Task: estimate the GAM result for the neutral point defect V_Rh (4-fold site) in tetragonal Ba₂Rh₃IrSn₄ (P4̄m2, tetragonal) (30-atom simulation cell, with respect to the elemental phases) (remark: doubtful: it includes the strain energy of another functional's geometry).
Answer: formation energy 0.77 eV

Q: What does GAM give for the neutral point defect V_Ti in rhombohedral TiMo₂Si₂C₅ (R3m, rhombohedral) (40-atom simulation cell, with respect to the elemental phases) (remark: doubtful: it includes the strain energy of another functional's geometry)?
A: The formation energy is 3.54 eV.